DFT results

Task: estimate the r2SCAN result for a (111)-cut slab of Cs2MnBr6 (about 12 Å thick (on the ordered crystal's own axes)).
Answer: total magnetic moment per atom 0.33 μB per atom

Task: estimate the BEEF-vdW result for the tetragonal ordered NbW0.5Mo0.5 (110) surface (space group P4/mmm, #123) (9.0 Å film).
Answer: electron work function 4.69 eV

Task: estimate the MS-B86bl result for rhombohedral HfZrTaSe6 (space group R3, #146).
Answer: theoretical bandgap energy 0.00 eV

Q: What does HSE06 give for the tetragonal ordered Mg0.2Zn0.8Se (100) surface (space group I-4, #82) (18.0 Å film)?
A: The surface energy σ is 0.74 J/m^2.

Task: estimate the PBEsol result for Pt substituting for Pd (next to 8 Pd, 1 Ru and 5 Ti) in Ti3RuPd4 (space group P4/mmm) (1 in 16).
Answer: density of states N(E) averaged over approximately EF ± 0.4 eV 0.555 states/eV per atom

Q: What does r2SCAN+D3(BJ)-ATM give for a Cu-for-Pt substitution in tetragonal cesium tetrachloroplatinate (space group P4/mmm, #123) (1 in 4) (remark: doubtful)?
A: The theoretical maximum bandgap in the neighbourhood of the Fermi energy is 1.334 eV.

Q: What does r2SCAN give for the orthorhombic V4NiGa (100) surface (space group Cmmm, #65) (7.8 Å film)?
A: The surface energy σ is 2.45 J/m^2.

Q: What does PBEsol give for a Cl-for-S substitution in orthorhombic CsCuS (space group Cmcm, #63) (1 in 12) (remark: doubtful)?
A: The net magnetic moment of the simulation cell (spin only) is 0.249 Bohr magnetons and the maximum site-projected spin moment is 0.009 Bohr magnetons.